r2SCAN+rVV10 gives the (151) surface plane of Na5In2Ga3O10 (sodium indium gallium oxide) (space group #12) a surface energy per unit area of 0.88 J/m2.
DFT (r2SCAN) predicts that LiBC7 (space group Pmmm) has a magnetization M of 0.00 μB per atom.
hybrid DFT (HSE06) predicts that Ca2STe (space group #194) has a theoretical band gap of 2.12 eV.
DFT (r2SCAN) gives the (121) surface of CdAsP (space group I212121) a surface energy per unit area of 0.59 J/m2.
DFT (r2SCAN) predicts that the (0001) surface of Cu13Be3Ge2 (space group P-6m2) has a surface energy per unit area of 1.40 J/m2.
HSEsol gives FO35Pb12TcTi11 (space group #42) a mean atomic volume of 13.0 Å3/atom.
DFT (r2SCAN) predicts that Ti2Hg4N (titanium mercury nitride) (space group #164) has a magnetization M of 0.00 μB per atom.
HSE06+D3 predicts that W3SeS5 (space group Cm) has a formation enthalpy of -0.86 eV atom⁻¹.